First-principles data

Sr2ScRuO6 [Fm-3m] was studied in HSE (remark: not the ground state), where its net spin moment equals 0.3 μ_B/atom.